First-principles data

Q: What does r2SCAN on HSE06 geometries give for a substitutional Ga impurity at the Ge site in rutile germanium oxide [P42/mnm] (charge 0, spin 1/2, about Cs symmetry, nucleus: O with 2 Ge at 1.84 to 1.86 Å and 1 Ga at 1.95 Å, 2.75 Å from the atom with the most spin, mean of 2 alike) (remark: in a test radical the isotropic part was over 25% off the all-electron value)?
A: The ¹⁷O hyperfine coupling (Axx + Ayy + Azz)/3 is -3.50 MHz and the anisotropic part b of the ¹⁷O hyperfine interaction (A∥ = a_iso + 2b) is -5.45 MHz.

Q: What does PBEsol on HSE06 geometries give for the complex formed by a substitutional Sn impurity at the Hf site and a substitutional W impurity at the Hf site in monoclinic hafnium dioxide (charge -2, spin 1, about C1 symmetry, nucleus: O with 3 Hf at 2.15 to 2.21 Å and 1 W at 2.16 Å, 2.16 Å from the atom with the most spin)?
A: The ¹⁷O hyperfine coupling (Axx + Ayy + Azz)/3 is -0.43 MHz, the anisotropic part b of the ¹⁷O hyperfine interaction (A∥ = a_iso + 2b) is -2.02 MHz, the ¹⁷O NQCC is -1.56 MHz and the spin density integrated over the atom's Voronoi cell is 0.067 electrons.

Q: What does PBEsol on HSE06 geometries give for a substitutional Os impurity at the Ti site in rutile titania (charge 0, spin 1, about D2h symmetry, nucleus: O with 3 Ti at 1.95 to 1.97 Å, 4.08 Å from the atom with the most spin, mean of 8 alike)?
A: The ¹⁷O hyperfine coupling (Axx + Ayy + Azz)/3 is -0.19 MHz, the anisotropic part b of the ¹⁷O hyperfine interaction (A∥ = a_iso + 2b) is -0.36 MHz, the ¹⁷O NQCC is 1.01 MHz and the spin density integrated over the atom's Voronoi cell is 0.004 electrons.

Q: What does PBEsol on HSE06 geometries give for the complex formed by a substitutional Cu impurity at the Zn site and a substitutional Sn impurity at the Zn site in B4 zinc(II) oxide (charge +2, spin 1/2, about C1 symmetry, nucleus: O with 1 Cu at 1.91 Å and 3 Zn at 1.97 to 2.00 Å, 1.91 Å from the atom with the most spin)?
A: The ¹⁷O hyperfine coupling (Axx + Ayy + Azz)/3 is -27.5 MHz, the anisotropic part b of the ¹⁷O hyperfine interaction (A∥ = a_iso + 2b) is -20.6 MHz, the ¹⁷O NQCC is -2.49 MHz and the spin density integrated over the atom's Voronoi cell is 0.126 electrons.

Task: estimate the PBEsol on HSE06 geometries result for Os on Al's site in alpha-Al2O3 [R-3c] (charge +1, spin 1, about C1 symmetry, nucleus: O with 3 Al at 1.85 to 2.00 Å and 1 Os at 1.98 Å, 1.98 Å from the atom with the most spin) (remark: not fully relaxed).
Answer: ¹⁷O hyperfine coupling (Axx + Ayy + Azz)/3 -1.36 MHz, anisotropic part b of the ¹⁷O hyperfine interaction (A∥ = a_iso + 2b) -6.31 MHz, ¹⁷O NQCC -3.44 MHz and spin density integrated over the atom's Voronoi cell 0.090 electrons

Q: What does r2SCAN on HSE06 geometries give for the complex formed by a substitutional Cl impurity at the O site and interstitial H in monoclinic zirconium oxide (charge -1, spin 1/2, on the O site with 3 Zr at a mean 2.09 Å, about C1 symmetry, nucleus: O with 4 Zr at 2.14 to 2.23 Å, 2.17 Å from the atom with the most spin) (remark: in a test radical the isotropic part was over 25% off the all-electron value)?
A: The ¹⁷O hyperfine coupling (Axx + Ayy + Azz)/3 is -1.46 MHz and the anisotropic part b of the ¹⁷O hyperfine interaction (A∥ = a_iso + 2b) is -2.63 MHz.

Q: What does DFT-HSE06 give for the complex formed by a substitutional Ga impurity at the Hf site and a substitutional N impurity at the O site in ordered Hf0.5Zr0.5O2 [Pc] (polar orthorhombic phase, Hf and Zr in alternate (001) planes, charge -1, spin 1/2, on the O site with 2 Hf and 1 Zr at a mean 2.11 Å, about C1 symmetry, nucleus: O with 1 Hf at 2.00 Å, 1 Ga at 2.10 Å and 1 Zr at 2.11 Å, 2.7 Å from the atom with the most spin) (remark: this charge is never the stable one)?
A: The ¹⁷O hyperfine coupling (Axx + Ayy + Azz)/3 is -5.64 MHz, the anisotropic part b of the ¹⁷O hyperfine interaction (A∥ = a_iso + 2b) is -3.59 MHz, the spin density integrated over the atom's Voronoi cell is 0.019 electrons, the l = 0 projected spin population in the atom's PAW sphere is 0.001 electrons and the p contribution to the site's PAW-sphere spin magnetisation is 0.016 electrons.

Q: What does r2SCAN on HSE06 geometries give for a substitutional Os impurity at the Mg site in B1 magnesia (charge +2, spin 1, about D4h symmetry, nucleus: O with 1 Os at 1.98 Å and 5 Mg at 2.17 to 2.30 Å, 1.98 Å from the atom with the most spin, mean of 2 alike) (remark: in a test radical the isotropic part was over 25% off the all-electron value)?
A: The ¹⁷O hyperfine coupling (Axx + Ayy + Azz)/3 is -10.4 MHz and the anisotropic part b of the ¹⁷O hyperfine interaction (A∥ = a_iso + 2b) is 5.87 MHz.

Q: What does PBEsol on HSE06 geometries give for the complex formed by a substitutional As impurity at the Si site and a substitutional Ga impurity at the Si site in quartz (silicon dioxide) [P3221] (charge -1, spin 1/2, about C1 symmetry, nucleus: O with 2 Si at 1.60 to 1.61 Å, 4.21 Å from the atom with the most spin) (remark: this charge is never the stable one)?
A: The ¹⁷O hyperfine coupling (Axx + Ayy + Azz)/3 is -7.28 MHz, the anisotropic part b of the ¹⁷O hyperfine interaction (A∥ = a_iso + 2b) is -2.35 MHz, the ¹⁷O NQCC is -4.60 MHz and the spin density integrated over the atom's Voronoi cell is 0.014 electrons.

Q: What does DD-PBE0 on HSE06 geometries give for Al on Ga's site next to Li on Ga's site in beta-Ga2O3 [C2/m] (charge -1, spin 1/2, on the Ga site with 4 O at a mean 1.84 Å and the Ga site with 6 O at a mean 2.00 Å, about C1 symmetry, nucleus: O with 2 Ga at 2.01 Å and 1 Li at 2.05 Å, with the most spin)?
A: The ¹⁷O hyperfine coupling (Axx + Ayy + Azz)/3 is -48.8 MHz, the anisotropic part b of the ¹⁷O hyperfine interaction (A∥ = a_iso + 2b) is -135 MHz, the ¹⁷O NQCC is -14.8 MHz and the spin density integrated over the atom's Voronoi cell is 0.924 electrons.

Task: estimate the PBEsol on HSE06 geometries result for C on B's site next to O on N's site in BN [F-43m] (charge +1, spin 1/2, about C3v symmetry, nucleus: O with 3 B at 1.53 Å, part of the defect, 2.16 Å from the atom with the most spin).
Answer: ¹⁷O hyperfine coupling (Axx + Ayy + Azz)/3 -113 MHz, anisotropic part b of the ¹⁷O hyperfine interaction (A∥ = a_iso + 2b) -13.6 MHz, ¹⁷O NQCC 6.94 MHz and spin density integrated over the atom's Voronoi cell 0.087 electrons

Q: What does DD-PBE0 on HSE06 geometries give for the complex formed by a substitutional Y impurity at the Hf site and a substitutional Y impurity at the Hf site in hafnium orthosilicate [I41/amd] (charge 0, spin 1, about C2h symmetry, nucleus: O with 1 Si at 1.61 Å, 1 Y at 2.20 Å and 1 Hf at 2.23 Å, 2.91 Å from the atom with the most spin, mean of 4 alike)?
A: The ¹⁷O hyperfine coupling (Axx + Ayy + Azz)/3 is -2.89 MHz, the anisotropic part b of the ¹⁷O hyperfine interaction (A∥ = a_iso + 2b) is -2.85 MHz and the spin density integrated over the atom's Voronoi cell is 0.033 electrons.

Q: What does DFT-HSE06 give for the complex formed by a substitutional Mg impurity at the Si site and interstitial O in 4H-silicon carbide (4H polytype, charge -1, spin 1/2, on the quasi-cubic site of Si, about Cs symmetry, nucleus: O with 1 C at 1.35 Å, 1 Si at 1.63 Å and 1 Mg at 1.94 Å, part of the defect, 1.35 Å from the atom with the most spin)?
A: The ¹⁷O hyperfine coupling (Axx + Ayy + Azz)/3 is -24.8 MHz, the anisotropic part b of the ¹⁷O hyperfine interaction (A∥ = a_iso + 2b) is -16.7 MHz, the ¹⁷O NQCC is -7.80 MHz, the EFG asymmetry parameter η is 0.89, the spin density integrated over the atom's Voronoi cell is 0.093 electrons and the l = 0 projected spin population in the atom's PAW sphere is 0.003 electrons.